Calculated properties

[binary-encounter-Bethe (BEB) theory on G0W0 levels//ωB97X-D3(BJ)] gaseous TePhCl, name: chloro(phenyl)tellurium (remark: not checked against measurements): total EI cross section (10 eV) = 0.701 Å², total EI cross section (12 eV) = 2.11 Å², total EI cross section (15 eV) = 5.21 Å², total EI cross section (20 eV) = 10.3 Å², total EI cross section (30 eV) = 17.2 Å², total EI cross section (50 eV) = 22.2 Å²
[binary-encounter-Bethe (BEB) theory on G0W0 levels//ωB97X-D3(BJ)] gaseous SiCl2I2, name: dichlorodiiodosilane (remark: not checked against measurements): total EI cross section (10 eV) = 0.00246 Å², total EI cross section (12 eV) = 1.22 Å², total EI cross section (15 eV) = 4.44 Å², total EI cross section (20 eV) = 9.65 Å², total EI cross section (30 eV) = 15.9 Å², total EI cross section (50 eV) = 19.9 Å²
[binary-encounter-Bethe (BEB) theory on G0W0 levels//ωB97X-D3(BJ)] gaseous IrOI2, name: diiodooxoiridium (remark: not checked against measurements): total EI cross section (10 eV) = 0.239 Å², total EI cross section (12 eV) = 1.62 Å², total EI cross section (15 eV) = 4.54 Å², total EI cross section (20 eV) = 8.82 Å², total EI cross section (30 eV) = 14.0 Å², total EI cross section (50 eV) = 17.5 Å²
[binary-encounter-Bethe (BEB) theory on G0W0 levels//ωB97X-D3(BJ)] gaseous P(SMe)3, name: tris(methanethiolato)phosphine (remark: not checked against measurements): total EI cross section (10 eV) = 0.788 Å², total EI cross section (12 eV) = 2.55 Å², total EI cross section (15 eV) = 5.92 Å², total EI cross section (20 eV) = 12.1 Å², total EI cross section (30 eV) = 20.1 Å², total EI cross section (50 eV) = 25.5 Å²
[binary-encounter-Bethe (BEB) theory on Hartree-Fock orbitals with an ωB97M-V threshold] gaseous Sb(SMe)3, name: tris(methanethiolato)antimony (remark: not checked against measurements): total EI cross section (10 eV) = 0.589 Å², total EI cross section (12 eV) = 2.32 Å², total EI cross section (15 eV) = 5.52 Å², total EI cross section (20 eV) = 11.1 Å², total EI cross section (30 eV) = 18.5 Å², total EI cross section (50 eV) = 23.7 Å²